Calculated properties

low-density non-crystalline InGaZnO4 (mass density 4.75 g/cm³), Ga atom (bonded to 4 O at 1.83 to 1.88 Å), non-defective cell, melt-quench realization 4 / HSE06 on r2SCAN geometries (remark: such values missed their lab check; a learned potential made the glass) / ⁷¹Ga C_Q 15.9 MHz